Within r²SCAN, Ba4Sb3AsO14 (C2/m) (remark: doubtful: the cell and its end members may not have kept one structure) is found to have a formation energy referenced to the Imma phases of Ba2Sb2O7 and Ba2As2O7 of -9.090 meV atom⁻¹.